Simulation summary

Task: estimate the PBEsol result for La4I9Br3 (Pm, #6).
Answer: heat of formation -1.7 eV/atom

Task: estimate the r²SCAN result for TaTi2N3 (Immm, #71).
Answer: heat of formation -1.7 eV/atom

Task: estimate the r²SCAN result for AlBaNaH6 (F-43m, #216).
Answer: heat of formation -0.4 eV/atom

Q: What does r²SCAN give for BiKF6 (P42/mcm, #132)?
A: The heat of formation is -2.4 eV/atom.